Simulation summary

We ran r2SCAN meta-GGA on the (0001) surface plane of ZnSn(BO$_3$)$_2$ (No. 148) (remark: may be polar) and found that its surface energy σ is 2.23 J/m^2.
We ran r2SCAN meta-GGA on ThW$_2$Si$_2$C (No. 123) and found that its cell volume per atom is 16.0 Å^3/atom.